DFT results

bare Si-Co-Si-terminated CoSi2(111) surface, reaction MoCl5 → MoCl4* + Cl* at a full inhibitor layer of aniline (bound by aniline → C6H6N* + H*; 3.6 per nm²), less one molecule per cell,, in-plane cell area 1.10 nm²
functional: optB88-vdW//r2SCAN+rVV10
remark: not checked against measurements; from a constrained structure, not a true saddle
transition-state energy (relative to the separated reactants): -1.40 eV
activation barrier (from the adsorbed state): 0.64 eV
shift of the transition-state energy by the inhibitor (inhibited less uninhibited surface, each at its best site): 0.88 eV

bare tungsten(110), (cyclopentadienyl)trimethoxohafnium adsorbed on a full inhibitor layer of acetic acid (bound by AcOH → C2H3O2* + ½ H2; 7.4 per nm²), less one molecule per cell,, supercell area 1.48 nm², p_gas = 10 Pa
functional: transition-state theory on rev-vdW-DF2//r2SCAN+rVV10
remark: not checked against measurements; with estimated vibrations
log10 of the equilibrium fractional coverage by the intact molecule, ignoring reactions (250 °C): -11.6

a-HfO2 slab with 6.7 surface OH per nm², reaction C6H5FN* + H* → FC6H4NH2 at a full inhibitor layer of FC6H4NH2 (bound by FC6H4NH2 + OH* → C6H5NF* + H2O; 3.3 per nm²), in-plane cell area 1.19 nm²
functional: transition-state theory on optB88-vdW//r2SCAN+rVV10
remark: r2SCAN+rVV10 missed its lab check on layers' densities and losses; one patch of a glass that a learned potential made; with estimated vibrations
log10 of the net rate per site in s⁻¹, ignoring competing reactions (150 °C): 0.2
log10 of the net rate per site in s⁻¹, ignoring competing reactions (250 °C): 3.4
log10 of the net rate per site in s⁻¹, ignoring competing reactions (350 °C): 5.3
log10 of the net rate per site in s⁻¹, ignoring competing reactions (450 °C): 6.5

Mo(110) surface covered by half a monolayer of oxygen on triply coordinated sites in a (2×1) pattern, inhibitor layer of aniline (bound by aniline → C6H6N* + ½ H2), in-plane cell area 1.82 nm²
functional: RPBE//r2SCAN+rVV10
remark: r2SCAN+rVV10 missed its lab check on layers' densities and losses
saturation coverage (until sites run out or further molecules gain over 0.7 eV less than the first): 3.3 molecules per nm²

Si(100)-(2×1), with one H on each dimer atom, carrying the product of Si-H* + MoO2Cl2 → Si-MoO2Cl* + HCl (with one of its O inserted into a bond of the surface), reaction MoOCl(μ-O)* + H2 → MoHO(μ-O)* + HCl, 1.18 nm² cell
functional: HSE06-D3(BJ)//r2SCAN+rVV10
remark: not checked against measurements; the precursor's own reaction is doubtful
desorption energy of the gaseous product: 0.55 eV

bare TiN(100), reaction C5H9O2* → C5H9O* + O* at a full inhibitor layer of pivalic acid (bound by tBuCOOH → C5H9O2* + ½ H2; 3.9 per nm²), 1.78 nm² cell
functional: r2SCAN+rVV10
C-O distance at the transition state (a bond that the reaction breaks): 1.96 Å
lower bound on the transition state's imaginary frequency: 241 cm-1
zero-point correction to the activation barrier: -0.08 eV

a-SiO2 slab with 4.1 surface OH per nm², reaction O-H* + MoO2Cl2 → O-MoO2Cl* + HCl at a full inhibitor layer of phenylphosphonic acid (bound by PhPO3H2 + OH* → PC6H6O3* + H2O; 3.4 per nm²), supercell area 1.45 nm², p_gas = 10 Pa
functional: transition-state theory on HSE06-D3(BJ)//r2SCAN+rVV10
remark: not checked against measurements; a higher saddle may lie on the way; a surface atom is drawn up, over an unknown barrier; an unconfirmed saddle; one patch of a glass that a learned potential made; the slab has a lower form; with estimated vibrations
log10 of the rate constant of the reaction from the adsorbed state in s⁻¹ (400 °C): -5.3

amorphous Si3N4 surface with 4.3 NH2 nm⁻² and 4.3 NH nm⁻², reaction Ru(tmm)(CO)3 → Ru(tmm)(CO)2* + CO (Ru(tmm)(CO)3 = tricarbonyl(trimethylenemethane)ruthenium) at a full inhibitor layer of phenol (bound by phenol → C6H5O* + H*; 1.7 per nm²), in-plane cell area 1.16 nm²
functional: optB88-vdW//r2SCAN+rVV10
remark: not checked against measurements; its edge-sharing tetrahedra may be unusually reactive; one patch of a glass that a learned potential made; the slab has a lower form
reaction energy (from the separated reactants to the adsorbed products): 0.15 eV
reaction energy (from the separated reactants to the separated products): 0.28 eV

disordered RuO2 layer on Ru(0001), with 3.8 OH per nm² (a model of ruthenium's native oxide), reaction C4H9S* + H2 → BuSH + H* at a full inhibitor layer of butanethiol (bound by BuSH + OH* → C4H9S* + H2O; 3.8 per nm²), 1.57 nm² cell
functional: rev-vdW-DF2//r2SCAN+rVV10
remark: r2SCAN+rVV10 missed its lab check on layers' densities and losses; its electronic state is in doubt; one patch of a glass that a learned potential made
reaction energy (from the separated reactants to the separated products, with the surface annealed): 1.28 eV

half-monolayer Cl adsorbed in the fourfold hollows of Cu(100) (c(2×2) overlayer), reaction MoO2Cl2 → MoO2Cl2 (which only trades Cl with the surface, and is left with no bond to it), in-plane cell area 1.01 nm²
functional: rev-vdW-DF2//r2SCAN+rVV10
remark: r2SCAN+rVV10 missed its lab check on barriers; a higher saddle may lie on the way; the saddle may be that of another motion
activation barrier (from the adsorbed state): 0.68 eV
transition-state energy (relative to the separated reactants): 0.34 eV

hydroxylated wurtzite ZnO(0001) (5.6 bridging OH/nm²), reaction MoF6 → MoF5* + F*, in-plane cell area 1.08 nm²
functional: HSE06-D3(BJ)//r2SCAN+rVV10
remark: not checked against measurements; other bonds change too; the polar slab has an unscreened field
reaction energy (from the separated reactants to the adsorbed products): -3.72 eV

amorphous MoO3, OH coverage 4.1 nm⁻² (native MoOx model), inhibitor layer of bis(dimethylamino)dimethylsilane (bound by SiMe2(NMe2)2 + H* → SiC4H12N* + C2H7N), in-plane cell area 1.46 nm²
functional: optB88-vdW//r2SCAN+rVV10
remark: r2SCAN+rVV10 missed its lab check on layers' densities and losses; one patch of a glass that a learned potential made; this layer may not form
reaction energy per added molecule (from 0 to 0.7 per nm²): -1.52 eV